First-principles data

Crystal; Space group; System; Theory; Remark; Result
AgCuAl4; No. 124; -; PET-MAD-S 1.6 (machine-learned potential); without LO-TO splitting; highest phonon wavenumber at q = 0 (without LO–TO splitting) 320 cm⁻¹
PbGe2Cl6; C2/m; -; r2SCAN meta-GGA; -; ε(0) 10.3
Mg3Ge2CN6; No. 12; -; r2SCAN meta-GGA; -; "average distance from C to its 2 nearest neighbors 1.235 Å; average distance from Ge to its 2 nearest neighbors 1.677 Å"
Mg3RhAl3Si2; No. 189; -; r2SCAN meta-GGA; -; "unit-cell parameter a 6.664 Å; unit cell dimension c 3.964 Å; mass per unit volume 3.408 g/cc; nearest-neighbor distance averaged over all atoms 2.612 Å"
TaAuCuZn; No. 216; -; DFT (PBEsol); -; compression modulus 181 GPa
ordered Ta4Al0.5Ga0.5Ge; No. 89; (001) in-plane biaxial strain of +2.4%; r2SCAN meta-GGA; without LO-TO splitting; highest phonon wavenumber at q = 0 (without LO–TO splitting) 435 cm⁻¹
TiN; P63/mmc; started as NiAs type; HSE06 hybrid DFT; -; "DOS within ~0.2 eV of EF 0.247 states/eV per atom; average vF 5.098 10⁵ m/s"
W2N; No. 194; -; DFT (PBEsol); without LO-TO splitting; highest phonon wavenumber at q = 0 (without LO–TO splitting) 579 cm⁻¹
Ga7Sb5As2; No. 160; -; PBE0+SOC; -; atomic volume 27.1 A^3/atom
Cd2TeS; P-4m2; -; HSE06 hybrid DFT; -; calculated electronic band gap 1.37 eV
ordered ZnS0.4Se0.4Te0.2; No. 160; (10-10) in-plane biaxial strain of -1.5%; Stillinger-Weber (force field); -; wavenumber of the lowest-lying optical phonon at the Brillouin zone centre (negative if imaginary) 46.48 cm⁻¹
Rb2K3AgO2Te; No. 25; (100) in-plane biaxial strain of +1%; MACE-MPA-0 (machine-learned potential); -; atomic volume 33.0 A^3/atom
ordered PtTe0.5S0.5Se; No. 12; -; BEEF-vdW; doubtful: it relaxed to a cell whose proportions differ from the given one's by over 8%; formation energy from the elements -0.33 eV per atom
Mo2SiP; P4mm; -; DFT (PBEsol); -; compression modulus 231 GPa
ZrTiPbO2; No. 63; -; HSE12s; doubtful: the cell isn't fully relaxed; "DOS within ~0.2 eV of EF 0.189 states/eV per atom; spin polarization near EF 32.47 %; maximum spin magnetic moment on a single atom 0.891 μB"
Nb2Co; No. 140; -; BEEF-vdW; -; DOS within ~0.2 eV of EF 0.934 states/eV per atom